Computed values

[r2SCAN+rVV10//rev-vdW-DF2] O2 adsorbed on Ru(0001) precovered with 2.9 PF3 per nm², 1.02 nm² cell (remark: the same calculation in rev-vdW-DF2 missed its lab check on clean surfaces; an adsorbed state may be short-lived): adsorbate binding energy (negative = attractive) = -2.18 eV
[transition-state theory with Eckart tunneling on PW6B95-D3(BJ)//ωB97X-D3(BJ)] the gas-phase ligand exchange SiH2I2 + In(CH3)3 → SiHI2CH3 + InH(CH3)2 (remark: not checked against measurements; part of the path wasn't followed, so the barrier may be higher): log10 of the high-pressure-limit rate constant (cm³ molecule⁻¹ s⁻¹) at 100 °C = -25.8, log10 of the high-pressure-limit rate constant (cm³ molecule⁻¹ s⁻¹) at 200 °C = -23.8, log10 of the high-pressure-limit rate constant (cm³ molecule⁻¹ s⁻¹) at 300 °C = -22.4, log10 of the high-pressure-limit rate constant (cm³ molecule⁻¹ s⁻¹) at 400 °C = -21.4
[r2SCAN+rVV10] α-cristobalite SiO₂(101) slab with 4.9 single Si–OH groups per square nanometer of surface, reaction Zr-O-H* + ZrCl4 → Zr-O-ZrCl3* + HCl (next cycle's ligand exchange; following O-H* + ZrCl4 → O-ZrCl3* + HCl and then O-ZrCl3* + H2O → O-ZrCl2(OH)* + HCl and then O-ZrCl2(OH)* + H2O → O-ZrCl(OH)2* + HCl and then O-ZrCl(OH)2* + H2O → O-Zr(OH)3* + HCl; the grafted Zr is bonded to one O and one OH of the surface), simulation cell of area 1.63 nm² (remark: so low a frequency is only rough): lower limit on νi of the TS imaginary mode = 76 cm-1
[r2SCAN+rVV10//rev-vdW-DF2] splitting of surface-bound N₂O into surface-bound NO and N on the iridium (111) surface already carrying 1.9 ethylcyclopentadienyl ligands per square nanometer, A = 1.61 nm² (remark: not checked against measurements; the layer rearranges into a lower form than its reference): reaction energy with each species adsorbed separately = -1.07 eV